Compound	Space group	System	Method	Remark	Result
Sr₆YGa(BO₃)₆(32̄1̄2) slab	R3̄, no. 148	O termination above O and 2 O	r2SCAN	-	filled surface states above valence top 0.79 eV; empty surface states below conduction bottom 0.39 eV; tensile surface stress averaged over directions 0.6 N/m
Cu₃SbSe₄	I4̄2m, no. 121	isolated Fe solute atom	r2SCAN	it replaces Sb	heat of solution at saturation 0.12 eV; change of volume -18.1 Å³ per solute atom; solute moment 3.5 μB
Ti₂GaN MAX phase	-	V_{N} migration, path: the easiest	r²SCAN on a learned potential's paths	-	migration barrier 3.37 eV
IrPTe	Pbca, no. 61	P vacancy	HSE06	-	transition level above valence band (+1/0) 0.89 eV; transition level below conduction band (+1/0) 0.64 eV; transition level above valence band (0/-1) 1.13 eV; transition level below conduction band (0/-1) 0.40 eV; transition level above valence band (-1/-2) 1.36 eV; transition level below conduction band (-1/-2) 0.17 eV